RPBE//rev-vdW-DF2 predicts that the surface reaction AlCl2F* → AlClF* + Cl* on the Al-terminated γ-TiAl(110) surface (remark: this method puts whole depositions too far uphill) has a reaction energy (each species adsorbed separately) of 0.21 eV. r2SCAN with semicore states gives a Ga atom (bonded to 5 O at 1.84 to 2.07 Å) in low-density amorphous InGaZnO4 (4.75 g/cm³) (defect-free, quenched sample 5) (remark: such values missed their lab check; a learned potential made the glass) a quadrupole coupling C_Q of ⁷¹Ga of -10.5 MHz. r2SCAN gives an O atom (bonded to 4 In; 3.05 Å from the defect) at an O vacancy (charge 0; the missing O was bonded to 3 In and 1 Zn; nearest metals In at 1.7 Å, In at 2.1 Å, Zn at 2.3 Å, In at 2.4 Å and Zn at 3.3 Å) in In-Ga-Zn oxide (amorphous, 4:1:1 metal atomic ratio) (remark: not checked against measurements; a learned potential made the glass; it may ionize in a larger cell; with the core hole its sign may differ) an initial-state O 1s binding-energy shift (relative to its element's mean in the defect-free film) of 0.06 eV and an initial-state O 1s binding-energy shift (relative to the same atom without the defect) of -0.13 eV. ωB97X-D3(BJ) gives the gas-phase reaction Hf(CH3)2Cp2 + HOSiH2OSiH2OH → Hf(OSiH2OSiH2OH)(CH3)Cp2 + CH4 (second reactant: a molecular model of a pair of neighbouring silanols; surface modeled: silica) a Hf-O distance (new bond in the first product) of 1.98 Å, a Hf-O Mayer bond order (new bond in the first product) of 0.94, a Hirshfeld charge on the Hf in the first product of 0.59 e, a H-C distance (new bond in the second product) of 1.10 Å and a H-C Mayer bond order (new bond in the second product) of 1.00. r2SCAN gives a single Ir atom inserted into an organosilicate glass network (SiCOH) with a 2:3 ratio of methyl groups to Si atoms (charge +1, mean over cells) (remark: the glass is a bond-switching model; a saddle is unconfirmed) a Bader charge of Ir (at the transition state of migration) of 0.41 e, a net spin moment (at the transition state of migration) of 0 μB, a distance from Ir to its nearest atom (at the transition state of migration) of 1.56 Å and a strain energy of the glass (at the transition state of migration) of 6.37 eV. harmonic transition-state theory on r2SCAN+rVV10//rev-vdW-DF2 predicts that the reaction Ru(chd)(CO)3* → Ru(CO)3* + chd* on Ru(0001) precovered with 10.1 H per nm² (1.59 nm² cell, chd: 1,3-cyclohexadiene) (remark: the same calculation in rev-vdW-DF2 missed its lab check on clean surfaces' barriers; the barrier may be too high, as the path starts above the reactants' lowest state; the search may have missed a lower arrangement of the layer; only an estimate, as no saddle converged; may be too fast, as any rise to the separated fragments isn't counted) has a log10 of the forward rate constant in s⁻¹ (200 °C) of -2.0, a log10 of the forward rate constant in s⁻¹ (300 °C) of 0.8, a log10 of the forward rate constant in s⁻¹ (400 °C) of 2.8 and a log10 of the reaction probability per collision from the gas (300 °C, if the layer doesn't block it) of 0.0. PBEsol gives HfO2 in the monoclinic P21/c phase (clamped to the polar phase's (111) plane at 0% biaxial strain, in its own lowest orientation) (remark: not checked against measurements) a mean static permittivity (at fixed strain) of 24.4, a static permittivity normal to the film (at fixed strain, with its long axis at about 55° to the film's normal, its twofold axis at about 55° to the film's normal and the normal within its acute angle) of 20.8, a mean optical permittivity of 4.93, a lowest principal static permittivity (at fixed strain) of 15.8, a middle principal static permittivity (at fixed strain) of 22.8 and a highest principal static permittivity (at fixed strain) of 34.7. transition-state theory on rev-vdW-DF2//r2SCAN+rVV10 gives the reaction [C2H3O2]* + RuCp2 → C5H5* + [C2H3O2]Ru(C5H5) (RuCp2 = bis(cyclopentadienyl)ruthenium) at a full inhibitor layer of acetic acid (bound by AcOH + OH* → C2H3O2* + H2O; 3.4 per nm²), less one molecule per cell, on non-crystalline SiO2 with 4.1 surface OH groups per square nanometer (1.45 nm² cell, gas at 10 Pa) (remark: not checked against measurements; from a constrained structure, not a true saddle; one patch of a glass that a learned potential made; the slab has a lower form; with estimated vibrations) a log10 of the rate constant of the reaction from the adsorbed state in s⁻¹ (250 °C) of -15.5. transition-state theory on r2SCAN+rVV10 gives the reaction H2O → OH* + H* (dissociative adsorption) on molybdenum (110) surface with half a monolayer of oxygen adsorbed in three-fold hollows in a (2×1) pattern (1.12 nm² cell) (remark: this method missed its lab check on barriers) a log10 of the rate constant of crossing the barrier in s⁻¹ (from the adsorbed state, 100 °C) of 9.4, a log10 of the rate constant of crossing the barrier in s⁻¹ (from the adsorbed state, 200 °C) of 9.9, a log10 of the rate constant of crossing the barrier in s⁻¹ (from the adsorbed state, 300 °C) of 10.3 and a log10 of the rate constant of crossing the barrier in s⁻¹ (from the adsorbed state, 400 °C) of 10.6. r2SCAN+rVV10//rev-vdW-DF2 gives HCOOH* → COOH* + H* on Rh(111) already carrying 6.0 × 10¹⁴ Cl adatoms/cm² (1.01 nm² cell) (remark: not checked against measurements; the slab's lower magnetic state isn't used) a reaction energy (each species adsorbed separately) of -0.35 eV. CCSD(T)-corrected RPA+rSE//r2SCAN+rVV10 gives H2S adsorption on Si(100)-2×1 with a single Cl on each atom of every dimer (coverage 0.85 per nm², intact) (remark: not checked against measurements) an adsorption energy (negative if bound) of -0.17 eV. harmonic transition-state theory on r2SCAN+rVV10//rev-vdW-DF2 predicts that Al(N(CH3)2)3F* → Al(N(CH3)2)3* + F* on the Al-terminated Al3Ta(110) surface (remark: the same calculation in rev-vdW-DF2 missed its lab check on barriers) has a log10 of the forward rate constant in s⁻¹ (200 °C) of 8.3, a log10 of the forward rate constant in s⁻¹ (300 °C) of 9.3, a log10 of the forward rate constant in s⁻¹ (400 °C) of 10.1 and a log10 of the backward rate constant in s⁻¹ (300 °C, per site at unit coverages) of 7.0.